With DFT-HSE06, we obtain for the Cl_{O}-Ge_{Al} complex in alpha-Al₂O₃ (space group R3̄c) (charge +1, spin 1/2, about C1 symmetry, nucleus: O with 3 Al at 1.86 to 1.98 Å and 1 Ge at 1.95 Å, 1.95 Å from the atom with the most spin) (remark: this charge is never the stable one) an isotropic ¹⁷O hyperfine coupling a of -113 MHz, an axial ¹⁷O hyperfine coupling b (A∥ = a + 2b) of -19.8 MHz, a net spin on the atom (in its Voronoi cell) of 0.116 electrons, a net s spin on the atom (in its PAW sphere) of 0.013 electrons and a net p spin on the atom (in its PAW sphere) of 0.094 electrons. Calculations on the Sn_{Hf}-Y_{Hf} complex in monoclinic HfO₂ (charge +1, spin 1, about C1 symmetry, nucleus: O with 3 Hf at 2.15 to 2.20 Å and 1 O at 2.25 Å, 4.55 Å from the atom with the most spin) with DFT-HSE06 yield an isotropic ¹⁷O hyperfine coupling a of -28.0 MHz, an axial ¹⁷O hyperfine coupling b (A∥ = a + 2b) of -48.4 MHz, a quadrupole coupling eQVzz/h of ¹⁷O of -9.99 MHz, a field-gradient asymmetry η of 0.10, a net spin on the atom (in its Voronoi cell) of 0.606 electrons and a net s spin on the atom (in its PAW sphere) of 0.011 electrons. With PBEsol on HSE06 geometries, we obtain for Mo on Zr's site in monoclinic ZrO2 (space group P21/c) (charge 0, spin 1, about C1 symmetry, nucleus: O with 1 Mo at 2.05 Å and 2 Zr at 2.06 to 2.13 Å, 2.05 Å from the atom with the most spin) an isotropic ¹⁷O hyperfine coupling a of 2.74 MHz, an axial ¹⁷O hyperfine coupling b (A∥ = a + 2b) of -2.89 MHz, a quadrupole coupling eQVzz/h of ¹⁷O of -2.74 MHz and a net spin on the atom (in its Voronoi cell) of 0.083 electrons.